Computed values

With rev-vdW-DF2, we obtain for C2H2* → 2 CH* on Zn-precovered Rh(111) (15.9 Zn/nm²) (1.01 nm² surface supercell) (remark: the saddle has no imaginary mode on a rigid slab) a transition-state C–C bond length for the bond being broken of 2.57 Å, a net Bader charge of the adsorbate at the transition state of -1.36 e and a ΔE_ZPE‡ for the forward reaction of -0.10 eV.